Simulation summary

With DD-r2SCAN + one-dimensional multiphonon theory with HSE06 coupling, we obtain for selenium on the oxygen site in InGaZnO4 (IGZO) [P2/m, monoclinic] (with its cations ordered, on the O site with 1 Ga + 3 In neighbours at a mean 2.15 Å, net spin 1 μB at charge +3 and 0 μB at charge +2, in a metastable form at charge +2) (remark: it has rearranged away from the named sites; one charge is never the lowest (negative U); an unsure charge correction; one vibration describes it poorly; other routes probably dominate; such values missed their lab check badly, and real capture can be far faster) a direct multiphonon capture cross-section at 300 K (electron capture at charge +3) of 2.5e-17 cm².